Computed values

crystal & space group & system & functional & result \\
\hline
Zr9TiIn2 & Pmmm & - & r²SCAN & elastic shear modulus 36 GPa; E-modulus 96 GPa \\
SnPN3 & P21 & temperature: 300 & Boltzmann equation in PET-MAD, on a structure that the potential relaxed and DFT didn't & MLIP-BTE fraction of phonon thermal conductivity arising from intermode tunneling at 300 K 0.91 %; fractional four-phonon scattering rate Γ$_{4}$/Γ$_{tot}$ of heat-carrying phonons at 300 K from the Boltzmann transport equation (BTE) using an ML interatomic potential 7.5 %; phonon mean free path at which the normalized cumulative κ$_{L}$ reaches 0.5 (BTE with an MLFF, T = 300 K) 169.2 nm; κ$_{L}$ along a at 300 K (MLIP, BTE) 8.86 W m-1 K-1; BTE-calculated LTC along the b axis at 300 K using a machine-learning force field (MLFF) 13.85 W m-1 K-1; c-axis lattice thermal conductivity at 300 K from the Boltzmann transport equation with a machine-learned potential 9.63 W m-1 K-1 \\
BaSiN2 & Cmce & - & Boltzmann equation in the hybrid HSE06 & wave-like tunneling fraction of κ$_{L}$ at 300 K from the Boltzmann transport equation with HSE06 3.71 %; ratio of largest to smallest principal lattice thermal conductivity at 300 K from the phonon Boltzmann equation at the HSE06 level 2.79; lattice contribution to the thermal conductivity at 300 K, minimized over direction (Boltzmann equation, HSE06 hybrid functional) 3.14 W m-1 K-1; phonon ⟨Γ/ω⟩ at 300 K (HSE06, BTE) 1.38 %; Tr(κ$_{ph}$)/3 at 300 K at the HSE06 level 6.76 W m-1 K-1 \\
monoclinic lanthanum monosilicate & - & - & r²SCAN & max. principal κ$_{L}$ (300 K, BTE, r2SCAN) 3.63 W m-1 K-1 \\